{"compound": "Ti5Si3 on Si(110), with segregated In", "method": "r²SCAN", "γ_int [J/m²]": 0.831}